Calculated properties

| Compound | Space group | Case | Method | Remark | Formation energy [eV] |
|---|---|---|---|---|---|
| tetragonal AsSr2 | I4/mmm | neutral Sr-site vacancy (8-fold site), As-rich limit, 30-atom supercell | r²SCAN | - | -1.95 |
| monoclinic AsB7P4Sb2 | Cm | neutral B-site vacancy (site 5 of 7), pure-element reservoirs, 28-atom supercell | r²SCAN | doubtful | 1.89 |
| CsY2F7 | Cmmm | neutral F vacancy (site 2 of 3), 40-atom cell, from the pure elements | SevenNet-l3i5 (machine-learned potential) | - | 5.27 |
| YScIn2N4 | Cmmm | neutral Sc-on-Y antisite, 32-atom cell, from the pure elements | MACE-MPA-0 (machine-learned potential) | - | -0.23 |
| rhombohedral Re3S4SnTe4 | R3m | neutral Sn-on-Te antisite (next to 2 Re and 1 Sn), pure-element reservoirs, 24-atom supercell | PBEsol | - | 0.82 |
| SrScCuSeTe2 | Cmcm | neutral Sc-on-Sr antisite, 36-atom cell, from the pure elements | r²SCAN | doubtful: it includes the strain energy of another functional's geometry | 2.17 |
| tetragonal BiScSe | P4/nmm | neutral interstitial O atom, pure-element reservoirs, 24-atom supercell | PBEsol | - | -3.67 |
| rhombohedral SSb4Te2 | R-3m | neutral S-site vacancy, pure-element reservoirs, 28-atom supercell | LDA | doubtful: it includes the strain energy of another functional's geometry | 2.06 |
| trigonal Al2LaSi2 | P-3m1 | neutral La-site vacancy, pure-element reservoirs, 45-atom supercell | MS-B86bl | doubtful: it includes the strain energy of another functional's geometry | 3.32 |
| rhombohedral AgAlCu2Sc4 | R-3m | neutral Sc-site vacancy (8-fold site), pure-element reservoirs, 32-atom supercell | PET-OMat-S (machine-learned potential) | - | 2.13 |
| tetragonal Rh2ScSi | I4/mmm | neutral Rh-on-Si antisite, pure-element reservoirs, 32-atom supercell | r²SCAN | - | 0.96 |
| monoclinic HfLa2Pt2Zr | C2/c | neutral interstitial Ne atom, pure-element reservoirs, 24-atom supercell | r²SCAN | - | 1.85 |